Q: What does RPBE on r²SCAN geometries give for Ga on Hf's site at the coherent twin boundary through the cations on (111) in HfN (Fm3̄m, #225) (remark: not checked against measurements)?
A: The segregation energy at the site closest to the fault plane (negative = bound) is 0.358 eV and the segregation energy at the lowest-energy site near the fault (negative = bound) is -0.048 eV.

Q: What does BEEF-vdW on rescaled rev-vdW-DF2 geometries give for Rh in place of one Ir atom 0.7 Å below the stepped Ir(211) surface (remark: the same calculation in rev-vdW-DF2 missed its lab check on pure metals)?
A: The substitutional formation energy E_form (Rh supplied by solid rhodium, Ir removed to solid iridium) is -0.10 eV and the seg. energy (ref. like site at depth 4.6 Å, negative favors this site) is -0.05 eV.

Task: estimate the G0W0@ωB97X-D3(BJ)//ωB97X-D3(BJ) result for gaseous Zn(allyl)2 (name: bis(allyl)zinc) (remark: not checked against measurements).
Answer: binding energy of occupied level 2, counted from the highest, with levels of like energy grouped 9.1 eV, binding energy of occupied level 3, counted from the highest, with levels of like energy grouped 11.2 eV, binding energy of occupied level 4, counted from the highest, with levels of like energy grouped 12.2 eV, binding energy of occupied level 5, counted from the highest, with levels of like energy grouped 12.3 eV, binding energy of occupied level 6, counted from the highest, with levels of like energy grouped 12.4 eV and binding energy of occupied level 7, counted from the highest, with levels of like energy grouped 13.0 eV

Task: estimate the HSE06 on r²SCAN geometries result for Y-doped cubic SrTiO₃ (Pm-3m) with 12.5% of the Sr sites substituted (2.1×10²¹ cm⁻³) (periodic charge-neutral doping, pristine r2SCAN lattice constants, SOC not included) (remark: not checked against measurements; forms that distort the whole host were lower).
Answer: doping-induced valence band edge shift (aligned at the host cores) -0.107 eV, spectral weight retained by the valence band edge 98 %, Y contribution to the valence band maximum 0.3 %, ΔE_CBM (doped minus undoped, host cores aligned) 0.041 eV, band-unfolding weight of the CBM state 99 % and proportion of the CBM wavefunction residing on Y 1.3 %